Calculated properties

With PBEsol+U, we obtain for a substitutional I impurity at the Se site in chalcopyrite CuBSe₂ (I-42d) (1 out of 16) (remark: doubtful) a calculated maximum bandgap in the neighbourhood of the Fermi energy of 1.020 eV.
With mBEEF, we obtain for a neutral Bi-on-Sc antisite in Sc2WBiO8 (Cmmm) (24-atom cell) a mean density of states in a window of roughly ±0.4 eV centred on EF of 0.051 states/eV per atom.
Calculations on ordered ZnSi₀.₂₅Ge₀.₇₅As₂ (C2) with r2SCAN meta-GGA yield an E_f of -0.20 eV per atom.
With SevenNet-l3i5 (machine-learned potential), we obtain for In2 Ni1 Pd1 Sr2 (Pmn2₁) a V/N of 24.8 Å3/atom.